DFT results

| compound | case | functional | remark | average length of the bonds undergoing the stretching vibration [angstrom] |
|---|---|---|---|---|
| clean β-Si3N4(0001) surface | band of the C-C stretch of CH3 bonded to C (mixed with the N-C stretch of CH3 bonded to N; the 2nd highest in wavenumber of 3 such; 2 modes per cell) at the reacting site after the step Hf(NEtMe)4 → Hf(NEtMe)3* + NEtMe*, 1.5 nm² supercell | rev-vdW-DF2 | the product may have lower forms | 1.527 |